{"formula": "AgBr6NpTl", "sg": "P-31c", "xc": "r2SCAN+rVV10", "J_s [T]": 0.11}